Simulation summary

As1 Na1 Rb2 (#194), Sn_As defect, substituted fraction x = 1/8
functional: DFT (r2SCAN)
theoretical gap between the highest occupied and lowest unoccupied levels: 0.080 eV

Si1 Ta1 V1 (#189), Si_V^× defect, 27 atoms per supercell, pure elements as reference
functional: DFT (PBEsol)
energy of formation: 0.78 eV

Ag3 Ti2 (#129)
functional: rMS-RPBEl
magnetic moment: 0.13 μB/atom

Sn1 Te5 (#63)
functional: DFT (LDA)
average DOS within approximately ±0.4 eV of the Fermi level: 0.669 states/eV per atom

aluminum nitride(110) (#136), slab thickness = 9.4 Å
functional: HSE12s
conduction band minimum below the vacuum level: 2.93 eV
expt.: AlN (phase not stated): electron affinity = 1.9 eV (clean surface, approximate)

Rh1 Ta5 (#123)
functional: hybrid DFT (HSE06)
average DOS within approximately ±0.2 eV of the Fermi level: 0.638 states/eV per atom

Co1 Ni4 Rh2 Ru5 (#8)
functional: DFT (r2SCAN)
magnetic moment: 0.55 μB/atom

Ga4AlBN4Sb2 (Cm)
functional: hybrid DFT (HSE06)
average DOS within approximately ±0.4 eV of the Fermi level: 0.100 states/eV per atom

WAs2 (Cmc21), (010) surface, 11.7 Å film
functional: DFT (r2SCAN)
average nearest-neighbor distance ⟨dNN⟩: 2.488 Å
separation of the film's two opposite outermost atomic planes: 10.79 Å
shortest interatomic distance: 2.379 Å

Co7 Ge3 Si3 Ti4 (#160)
functional: r2SCAN+rVV10
average DOS within approximately ±0.4 eV of the Fermi level: 0.721 states/eV per atom

In2Al4N5As (P3m1), Ga substituting for In (site 1 of 2), 1 in 6
functional: r2SCAN+SOC
substitution energy: -1.33 eV

Hf5 Ni1 Ru4(101) (#123), slab thickness = 12.5 Å
functional: WC
remark: doubtful: the cells may differ in a second way, such as a distortion that only some of them made, so their differences needn't come from the stated change
average DOS within approximately ±0.2 eV of the Fermi level: 0.640 states/eV per atom

Cd6 S1 Se5(10-10) (#157), slab thickness = 6.4 Å
functional: HSE12s
conduction band minimum below the vacuum level: 3.80 eV

Ga3 Ir1 Y2(10-10) (#194), slab thickness = 9.4 Å
functional: DFT (PBEsol)
average DOS within approximately ±0.2 eV of the Fermi level: 0.485 states/eV per atom

Ag6 Sn1 Zn6 (#12)
functional: r2SCAN+SOC
average DOS within approximately ±0.4 eV of the Fermi level: 0.254 states/eV per atom

YbRu2Ge2 (I4/mmm), (100) surface, 10.5 Å film
functional: DFT (r2SCAN)
remark: doubtful: the average over energy may be far from the value at the Fermi level itself, and can even change the other way
average DOS within approximately ±0.2 eV of the Fermi level: 2.085 states/eV per atom